1. KTiSn$_{2}$O$_{6}$ (potassium titanium tin oxide) (Amm2): DFT-PBEsol ΔH$_{f}$ -1.88 eV per atom
2. Zr$_{2}$TiMoSi$_{4}$ (zirconium titanium molybdenum silicide) (Pm): DFT-r2SCAN density of states N(E) averaged over approximately E$_{F}$ ± 0.4 eV 0.504 states/eV per atom
3. FeNiP (iron nickel phosphide) (P$\bar{6}$2m), neutral Fe$_{\mathrm{Ni}}$ defect, 27-atom cell: DFT-PBEsol density of states N(E) averaged over approximately E$_{F}$ ± 0.4 eV 0.683 states/eV per atom, spin polarization P close to the Fermi level -56.19 %, net spin magnetic moment per cell 12.6 Bohr magnetons, maximum spin magnetic moment on a single atom 1.557 Bohr magnetons
4. Mg$_{2}$CdZn$_{3}$O$_{6}$ (magnesium cadmium zinc oxide) (P3m1): DFT (LDA) calculated largest E$_{g}$ near the Fermi energy 0.407 eV, calculated energy gap between occupied and unoccupied states 0.407 eV
5. Y$_{6}$Sc$_{4}$InGaN$_{12}$ (C2/m): rev-vdW-DF2 hole effective mass (harmonic mean over directions) 0.423 m_e
6. Ta$_{2}$WSi$_{6}$ (tantalum tungsten silicide) (C222), (001) facet, 6.5 Å film: SevenNet-0 (machine-learned potential) E$_{surf}$ 1.68 J m⁻²
7. magnesium metavanadate (Amm2), N$_{\mathrm{O}}$ defect (1-fold site), 1 in 24: DFT-PBEsol (remark: doubtful) calculated largest E$_{g}$ near the Fermi energy 1.026 eV
8. Si$_{3}$Ge (010) surface (Imm2), 19.3 Å film, hydrogen-capped: rSCAN ionisation energy 4.60 eV
9. HfSiC$_{2}$ (11$\bar{2}$0) surface (P3m1), 6.7 Å film: HSE06@PBE calculated electronic band gap 1.98 eV
10. copper(II) bromide (C2/m): DFT-r2SCAN density of states N(E) averaged over approximately E$_{F}$ ± 0.2 eV 0.674 states/eV per atom, Fermi-surface average of v$_{F}$ 3.473 10⁵ m/s
11. scandium oxide (11$\bar{2}$0) surface (R$\bar{3}$), 8.1 Å film: rigid-ion Morse (force field) E$_{surf}$ 1.60 J m⁻²
12. In$_{3}$PAsSb (P3m1): PET-MAD-S 1.6+D3(BJ) (machine-learned potential) average volume per atom 29.1 Å³/atom